Nb2CO(11-20) surface (P-6m2), slab thickness = 7.5 Å / GGA-PBE / DOS within ~0.2 eV of EF 0.641 states/eV per atom
NaLi6Sc(10-10) surface (R-3m), slab thickness = 4.3 Å / RPBE / DOS within ~0.2 eV of EF 0.816 states/eV per atom
Fe3Sn(110) surface (Fm-3m), slab thickness = 4.2 Å / r²SCAN / DOS within ~0.2 eV of EF 0.759 states/eV per atom / DOS spin polarization near EF -28.46 % / largest atomic spin magnetic moment 2.858 Bohr magnetons
CoNiGeSi (Pmn21), (010) surface, 15.8 Å film / GGA-PBEsol / DOS within ~0.2 eV of EF 0.635 states/eV per atom
Bi (elemental bismuth), (0001)-oriented film, ca. 8 Å thick, outermost bismuth exchanged for indium / DFT-LDA / DOS within ~0.2 eV of EF 0.412 states/eV per atom
NiSi2 (nickel disilicide) (I4/mcm) / GGA-PBEsol / DOS within ~0.2 eV of EF 0.301 states/eV per atom
PdAl, (110) film, about 9 Å thick, with Mg for the outermost Al / GGA-PBEsol / DOS within ~0.2 eV of EF 0.336 states/eV per atom
B31 nickel monosilicide(100) surface, slab thickness = 5.1 Å / GGA-PBE / DOS within ~0.2 eV of EF 0.771 states/eV per atom
HfTi2V2N5(001) surface (Immm), slab thickness = 22.4 Å / GGA-PBEsol / DOS within ~0.2 eV of EF 0.633 states/eV per atom
Janus PtSSe / GGA-PBE (remark: doubtful) / DOS within ~0.2 eV of EF 0.140 states/eV per atom
WGeSi(100) surface (Cmcm), slab thickness = 9.3 Å / GGA-PBEsol / DOS within ~0.2 eV of EF 0.526 states/eV per atom
W5Mo2(100) surface (Fmmm), slab thickness = 6.3 Å / GGA-PBEsol (remark: doubtful: the cells may differ in a second way, such as a distortion that only some of them made, so their differences needn't come from the stated change) / DOS within ~0.2 eV of EF 0.805 states/eV per atom